We ran DFT-PBEsol on ordered Cs0.5Rb0.5CaSb (space group P4mm) and found that its static permittivity is 11.7.
When ordered AlAs0.4P0.6 (space group R3m) (biaxially strained by +0.75% in the (0001) plane) is calculated with DFT-PBEsol, the static permittivity is 11.0.
When Rb2K3AuO2Te (space group Pmm2) is calculated with DFT-r2SCAN, the static permittivity is 7.2.
When ScZn2SbSO5 (space group P1) is calculated with DFT-r2SCAN, the static permittivity is 17.9.
When CaZnSiTe4 (space group I-4) is calculated with DFT-r2SCAN, the static permittivity is 10.3.
When rhombohedral Al4C3 (space group R-3m) is calculated with DFT-PBEsol, the static permittivity is 17.3.
We ran DFT-PBEsol on the sodium iridium telluride NaIrTe2 (space group P63/mmc) (remark: doubtful) and found that its static permittivity is 23.3.
We ran DFT-PBEsol on ordered Sr0.25Ca0.75S (space group P4/mmm) and found that its static permittivity is 12.3.
We ran PBEsol+U on lead hafnate (space group Ima2) and found that its static permittivity is 30.0. Experiment gives PbHfO3 (Pbam) a static permittivity of 390 (300 K, at 100 kHz).
When the francium silver copper selenide FrAgCu2Se2 (space group C2/m) (biaxially strained by +1% in the (010) plane) is calculated with r2SCAN+D3(BJ), the static permittivity is 6.5.
We ran DFT-r2SCAN on Al3GaO4 (space group P1) (-2.4% uniaxial strain along [001]) and found that its static permittivity is 6.7.
We ran DFT-r2SCAN on tin dioxide (space group Pbca) and found that its static permittivity is 10.2. When SnO2 (P42/mnm) is measured, the static permittivity is 9 (ceramic).
We ran DFT-r2SCAN on the sodium magnesium aluminum sulfide NaMg2AlS4 (space group I-42m) (biaxially strained by -2.4% in the (100) plane) and found that its static permittivity is 6.3.
When CsNaPH (space group P3m1) is calculated with SG4, the static permittivity is 10.7.
We ran DFT-PBEsol on RbCdClBr2 (space group P21/m) (biaxially strained by +1.5% in the (001) plane) and found that its static permittivity is 9.1.
When the silver copper aluminum telluride AgCuAl2Te4 (space group I-4) (biaxially strained by +3% in the (100) plane) is calculated with DFT-PBEsol (remark: doubtful), the static permittivity is 11.8.
We ran DFT-r2SCAN on KLiTl2O2 (space group Cm) and found that its static permittivity is 9.9.
When the potassium lead bromide K2PbBr4 (space group C2/m) is calculated with DFT-PBEsol, the static permittivity is 10.7.
We ran DFT-PBEsol on Na2ThSnS4 (space group P2/m) and found that its static permittivity is 23.9.
When rocksalt strontium oxide (uniaxially strained by -1.6% along [111]) is calculated with DFT-PBEsol, the static permittivity is 18.7. As measured, unstrained SrO (Fm-3m) has a static permittivity of 13.
When LiSnNO (space group R3m) is calculated with DFT-PBEsol (remark: doubtful), the static permittivity is 11.0.
We ran DFT-PBEsol on the radium magnesium fluoride Ra2MgF6 (space group I4/mmm) (with the lattice vectors of Ba2MgF6) and found that its static permittivity is 10.4.
When ordered Zn0.75Cd0.25P2 (space group P1) is calculated with DFT-r2SCAN, the static permittivity is 10.1.
We ran DFT-PBEsol on AcAgOSe (space group P4/nmm) (biaxially strained by +1% in the (110) plane) (remark: doubtful) and found that its static permittivity is 20.6.